First-principles data

optB88-vdW gives Ti2CN [R-3m] a mean density of states in a window of roughly ±0.2 eV centred on EF of 0.343 states/eV per atom and a mean carrier speed at the Fermi energy of 5.802 10⁵ m/s.

GGA-PBE predicts that B11 TiAg [P4/nmm] (+1.6% biaxial strain in the (110) plane) has a mean density of states in a window of roughly ±0.2 eV centred on EF of 0.519 states/eV per atom, a mean carrier speed at the Fermi energy of 3.264 10⁵ m/s, a strain energy of 2.473 meV/atom and a mean biaxial stress (tension positive) of 1.272 GPa.

SCAN gives orthorhombic RuCrAs₂ [Pmc2₁] a mean density of states in a window of roughly ±0.2 eV centred on EF of 0.462 states/eV per atom, a spin polarization near EF of -44.10 % and a maximum local spin moment of 2.762 μB.

GGA-PBE gives orthorhombic CuAsF₄ [Cmmm] (at 6 GPa) (remark: doubtful) a mean density of states in a window of roughly ±0.2 eV centred on EF of 0.502 states/eV per atom.

GGA-PBEsol gives tetragonal MgLi₂Sb [P4/mmm] a mean density of states in a window of roughly ±0.2 eV centred on EF of 0.213 states/eV per atom and a mean carrier speed at the Fermi energy of 8.214 10⁵ m/s.

GGA-PBEsol predicts that cubic AuIn₃ [Fm3̄m] (on the lattice of In3Ga) has a mean density of states in a window of roughly ±0.2 eV centred on EF of 0.415 states/eV per atom.

GGA-PBEsol gives rhombohedral Pb₂SiC₂ [R3m] (remark: doubtful) a mean density of states in a window of roughly ±0.2 eV centred on EF of 0.308 states/eV per atom.

WC predicts that hexagonal hafnium mononitride (HfN) [P6₃/mmc] has a mean density of states in a window of roughly ±0.2 eV centred on EF of 0.261 states/eV per atom.

GGA-PBE gives TiTaSi2 [Pmm2] a mean density of states in a window of roughly ±0.2 eV centred on EF of 0.551 states/eV per atom and a mean carrier speed at the Fermi energy of 4.963 10⁵ m/s.

RPBE gives TiWAl2 [I4/mmm] a mean density of states in a window of roughly ±0.2 eV centred on EF of 0.555 states/eV per atom and a mean carrier speed at the Fermi energy of 4.172 10⁵ m/s.

GGA-PBE predicts that cubic tungsten (W) [Im3̄m] has a mean density of states in a window of roughly ±0.2 eV centred on EF of 0.458 states/eV per atom and a mean carrier speed at the Fermi energy of 8.045 10⁵ m/s.

DFT-LDA predicts that Li2InSb [P4/mmm] (+2.4% biaxial strain in the (001) plane) has a mean density of states in a window of roughly ±0.2 eV centred on EF of 0.310 states/eV per atom.